Calculated properties

MgFeAl2 (Cmcm) was studied in r²SCAN, where its volume per atom equals 16.1 Å³/atom.
Cr5Co7Ga4 (P-43m) was studied in r²SCAN, where its volume per atom equals 11.7 Å³/atom.
Within r²SCAN, Sc$_2$Mn$_3$Ni (R-3m) is found to have a volume per atom of 16.0 Å³/atom.
MgReN3 (Cc) was studied in r²SCAN, where its volume per atom equals 17.2 Å³/atom.
Within r2SCAN+rVV10, CrIr$_2$O$_6$ (Pnnm) is found to have a volume per atom of 10.2 Å³/atom.
Within r²SCAN, LaYMgO$_4$ (P2$_1$/m) is found to have a volume per atom of 13.9 Å³/atom.
ScIn$_3$Se$_6$ (R3m) was studied in r2SCAN+rVV10, where its volume per atom equals 26.6 Å³/atom.
GeSi$_2$O$_6$ (C2/c) was studied in r²SCAN, where its volume per atom equals 12.8 Å³/atom.
Lu2ZrO5 (P-1) was studied in r²SCAN, where its volume per atom equals 13.1 Å³/atom.
Within r2SCAN+rVV10, Sc$_2$InTe$_5$ (C2/m) (spin-restricted) is found to have a volume per atom of 30.6 Å³/atom.
Within r2SCAN+rVV10, Sc$_2$S$_5$ (C2/c) is found to have a volume per atom of 19.1 Å³/atom.
Rh$_3$V$_2$O$_{10}$ (P2$_1$/c) was studied in r²SCAN, where its volume per atom equals 10.1 Å³/atom.